Simulation summary

Q: What does MACE-MPA-0 (machine-learned potential) give for O1 Se3 Zn2 (space group Pn-3m) (remark: doubtful: the cell and its end members may not have kept one structure)?
A: The alloy formation enthalpy from the Fm-3m parent compounds ZnO<sub>2</sub> and ZnSe<sub>2</sub> is 113.2 meV per atom.

Task: estimate the r2SCAN meta-GGA result for O3 Se5 Zn4 (space group P-43m) (remark: doubtful: the cell and its end members may not have kept one structure).
Answer: alloy formation enthalpy from the Fm-3m parent compounds ZnO<sub>2</sub> and ZnSe<sub>2</sub> 139.8 meV per atom